Computed values

Sc4C2SbAs in P-6m2 ((11-20) biaxial strain, ε = -0.5%) was studied in r²SCAN, where its out-of-plane strain normal to (11-20) equals 0.535 %.

Within GAM, LiNbRuGe in F-43m is found to have a directional harmonic mean hole mass ⟨1/m_h*⟩⁻¹ of 0.628 m0, a Voigt–Reuss–Hill shear modulus of 89.75 GPa, an isotropic Young's modulus in the Voigt–Reuss–Hill (VRH) scheme of 227.5 GPa, an elastic modulus C11 of 236.5 GPa and an elastic modulus C12 of 126.1 GPa.